Simulation summary

formula	space group	system	method	mean Ga–neighbor distance (13 nearest neighbors) [Å]
Al1 Ga1 La2 Mg2 Y2	Pma2, #28	superlattice with 2/2 periodicity	DFT (r2SCAN)	3.395